With HSEsol, we obtain for W3VS6Se2 (#156) a calculated band gap of 0.0 eV.
With DFT-LDA, we obtain for SrCoSb (#194) (remark: doubtful) a D(E) averaged from about 0.2 eV below to about 0.2 eV above E_F of 1.106 states/eV per atom.
Calculations on AlPbSb (P-3m1) with BLYP yield a calculated band gap of 0.0 eV.
Calculations on tetragonal YSi2 with v2-sregTM yield a D(E) averaged from about 0.2 eV below to about 0.2 eV above E_F of 0.396 states/eV per atom.
With BEEF-vdW, we obtain for Ru6Rh6CuNi3 (Fmm2) a D(E) averaged from about 0.4 eV below to about 0.4 eV above E_F of 1.358 states/eV per atom.
Calculations on YZrNO2 (#24) (external pressure of 8 GPa) with mBJ yield a calculated minimum vertical band gap of 3.667 eV.
With optPBE-vdW, we obtain for NiSb4Te7 (#164) (external pressure of 2 GPa) (remark: doubtful: the average over energy may be far from the value at the Fermi level itself, and can even change the other way) a D(E) averaged from about 0.4 eV below to about 0.4 eV above E_F of 0.472 states/eV per atom.
With HSE, we obtain for Pd3In (#221) (-0.8% strain applied along the [111] axis) a calculated band gap of 0.0 eV.
With MS0, we obtain for Pb2MnMoO6 (#87) (remark: doubtful) a net magnetization of 0.3 Bohr magnetons per atom.
Calculations on Mg2ZrTiO6 (#146) ((11-20) plane strained biaxially by +1%) with r²SCAN yield a c of 14.13 Å, a ρ of 4.302 g/cm³, a mean nearest-neighbor separation of 1.971 Å, a d_min(Ti–first shell) of 1.890 Å, a d_max from Ti to its first coordination shell of 2.121 Å and a lattice strain perpendicular to the (11-20) planes of -0.743 %.
With GGA-PBEsol, we obtain for LaCuGe (#187) (keeping the UCuGe lattice) a mean nearest-neighbor separation of 2.582 Å and an average La-site bond length (12 nearest neighbors) of 3.026 Å.
With DFT-LDA, we obtain for C22H12S4 (#2) (external pressure of 2 GPa) (remark: doubtful) a hole conductivity effective mass (directional harmonic mean) of 3.862 mₑ.
With GGA-PBEsol, we obtain for W2FePt9 (#123) a formation energy from the elements of -0.2 eV per atom.
Calculations on Zr2VCu3 (P4/mmm) with PET-OMat-S (machine-learned potential) yield a frequency of the lowest Γ-point optical mode (negative values denote imaginary frequencies) of 88.31 cm^-1.
Calculations on Mg3Sn4GeO8 (#6) with rev-vdW-DF2 yield a d_min(Mg–first shell) of 1.935 Å and a d_max from Mg to its first coordination shell of 2.286 Å.
With OFR2, we obtain for HfTi2Pt4Sb4 (#39) an electron effective mass of 0.99 mₑ.
Calculations on HfSnTe4 (#164) (external pressure of 4 GPa) with rev-vdW-DF2 yield an average volume per atom of 28 Å3/atom.
With HSE, we obtain for NbRu4Al3 (#65) a formation energy from the elements of -0.9 eV per atom.
With PET-OMat-S (machine-learned potential), we obtain for SrCoPdO6 (#162) (+2% strain applied along the [0001] axis) a ΔE vs. the undeformed cell of 1.306 meV atom⁻¹ and a uniaxial stress (+ tensile, − compressive) of 1.656 GPa.
With r²SCAN, we obtain for Ga3Al5As8 (#8) (+2.25% strain applied along the [001] axis) an average volume per atom of 23 Å3/atom.
Calculations on HfMoFe (#74) with optPBE-vdW (remark: doubtful: it includes the strain energy of another functional's geometry) yield a formation energy from the elements of -0.2 eV per atom.
With GGA-PBEsol, we obtain for ThTlCuSe3 (Cmcm) a calculated minimum vertical band gap of 1.659 eV.
With DSH, we obtain for InGaZnO4 (#160) a calculated minimum vertical band gap of 4.109 eV. As measured, InGaZnO4 (R-3m) has a band gap of 3.5 eV (single crystal).
Calculations on Cr2Ru3Ga (#123) with GGA-PBEsol yield a ρ of 10.24 g/cm³, a mean nearest-neighbor separation of 2.539 Å, a unit-cell parameter a of 2.920 Å, a c of 9.068 Å and an average Ga-site bond length (14 nearest neighbors) of 2.743 Å.
With MS-PBEl, we obtain for alpha-V2O5 ([001]–[010] shear strain: +1.5%) an electron effective mass of 2.80 mₑ.
With HSEsol, we obtain for Hf5Mn4Cu (#123) (+2.4% strain applied along the [110] axis) a calculated band gap of 0.0 eV.
With PET-OMAD-S (machine-learned potential), we obtain for BaCaLi2Bi4 (#74) a formation energy from the elements of -0.6 eV per atom.
With GGA-PBEsol, we obtain for Mn2Ta2CSi2 (#139) a bulk modulus K of 233 GPa.
With r²SCAN, we obtain for TaVW2 (#225) an elastic stiffness constant C44 of 41.26 GPa, a Poisson's ratio ν_H in the Hill approximation of 0.401, an isotropic aggregate V_P of 4.542 km/s, a speed of sound (shear waves, polycrystal) of 1.844 km/s and a Debye temperature Θ_D from the average sound velocity of 248.2 K.
Calculations on Mo11Cr (#65) with GGA-PBEsol yield an average volume per atom of 15 Å3/atom.
With HSE, we obtain for CaSrSTe (#160) a Debye temperature Θ_D from the average sound velocity of 284.7 K.
With TASK, we obtain for C16H11BrO (P21/c) (at 1 GPa) a hole conductivity effective mass (directional harmonic mean) of 3.873 mₑ.